Crystal	Space group	Case	Functional	Bader charge of the Li atom (defect charge +1) [e]
Al4Sb3As	P-43m	interstitial Li, an ordered alloy	r²SCAN+rVV10	0.88